In experiments on Au (Fm-3m), the mean surface energy is 1.4 J/m² (solid-vapor).
Q: What does r2SCAN+rVV10 give for trigonal gold [P-3m1]?
A: The mean surface energy of the equilibrium shape is 1.02 J/m², the share of the equilibrium shape on its main form of face is 37 %, the flatness of the equilibrium shape is 1.3, the elongation of the equilibrium shape is 1, the sphericity of the equilibrium shape is 0.92 and the formation energy of a 5 nm particle is 0.260 eV per atom.

Q: What does r²SCAN give for the orthorhombic MgFeGe$_2$(110) surface [Pbam]?
A: The work function is 4.03 eV.